{"formula": "hafnium cobalt germanide (HfCoGe)", "sg": "P4/nmm, No. 129", "case": "Ga_Ge, 1 out of 8", "xc": "HSE06", "average DOS within approximately ±0.4 eV of the Fermi level [states/eV per atom]": 0.438}
{"formula": "Hf5S2Se6Te2", "sg": "P3m1, No. 156", "xc": "r²SCAN+D3(BJ)-ATM", "average DOS within approximately ±0.4 eV of the Fermi level [states/eV per atom]": 0.172}
{"formula": "silver cadmium gallium selenide (AgCd2GaSe4)", "sg": "I-42m, No. 121", "case": "(100)-oriented surface, 9.0 Å thick", "xc": "HISS", "remark": "doubtful: it includes the strain energy of another functional's geometry", "surface formation energy [J/m²]": 0.58}
{"formula": "Ga4PBi2Sb", "sg": "P-42m, No. 111", "xc": "r2SCAN", "average DOS within approximately ±0.4 eV of the Fermi level [states/eV per atom]": 0.062, "arithmetic mean of the Voigt and Reuss shear moduli [GPa]": 32.10, "E_VRH [GPa]": 80.12, "formation energy referenced to the P-43m phases of Ga4PBi3 and Ga4PSb3 [meV per atom]": 4.576, "νH": 0.248, "longitudinal wave velocity of the polycrystalline aggregate [km s⁻¹]": 3.893}
{"formula": "In2Ta2CO7", "sg": "P1, No. 1", "case": "dopants far apart", "xc": "r2SCAN", "calculated width of the largest electronic gap close to EF [eV]": 1.044, "calculated E_LUMO − E_HOMO [eV]": 0.634}
{"formula": "UPS", "sg": "P4/nmm, No. 129", "xc": "TM", "average DOS within approximately ±0.4 eV of the Fermi level [states/eV per atom]": 1.227, "spin polarisation near the Fermi level [%]": 69.54, "maximum spin magnetic moment on a single atom [Bohr magnetons]": 2.032, "measured": "ordered moment = 1.6 μB (ZrSiS type, for U)"}
{"formula": "nickel hafnium arsenide (NiHfAs2)", "sg": "Pnma, No. 62", "case": "(001)-oriented surface, 6.5 Å thick", "xc": "optB88-vdW", "average DOS within approximately ±0.2 eV of the Fermi level [states/eV per atom]": 0.601}
{"formula": "YFe2BSi", "sg": "I4mm", "case": "(100) surface, 5.6 Å film", "xc": "PBEsol", "remark": "doubtful", "spin polarisation near the Fermi level [%]": -35.75}